formula	space group	case	theory	remark	electron affinity (EA) [eV]	observed
Li₃Bi	P6₃/mmc	(0001)-oriented surface, 12.7 Å slab	PBE+D3(BJ)	-	2.4	-
SiSn	R3̄m	(112̄0)-oriented surface, 8.5 Å film with H-terminated surfaces	DFT (PBE)	-	3.7	-
gamma-Y2Si2O7	P21/c	(010) surface, 10.8 Å film	DFT (PBEsol)	-	2.3	-
In₂SeS	P3̄m1	2D sheet, N = 2 layers	PBE+D3	-	4.5	-
rock-salt ZnO	Fm3̄m	(001)-oriented surface, 6.4 Å slab	HSEsol	-	3.8	ZnO (P63mc): electron affinity = 4.2 eV (approximate)
hexagonal diamond Si	P63/mmc	(10-10) surface, 10.0 Å film, hydrogen-capped	revTPSS	-	3.8	-
SnGeSSe₃	Cm	2D sheet, N = 4 layers	revPBE+D3(BJ)	doubtful	5.7	-
Hf₂ZrS₄Se₂	C2/m	2D sheet, 1L	PBE+D3(BJ)	-	5.1	-
NiAs-type MgTe	-	(101̄0)-oriented surface, 18.1 Å slab	r2SCAN meta-GGA	-	4.3	-
HfZrC2	R-3m	(10-10) surface, 3.8 Å film	DFT (PBEsol)	-	3.3	-
HfZrO₄	I4₁/a	(110)-oriented surface, 5.4 Å slab	DFT-LDA	-	2.9	-
HfO2	C2/m	(100) surface, 6.3 Å film	DFT (PBE)	-	2.5	HfO2 (phase not stated): electron affinity = 2.5 eV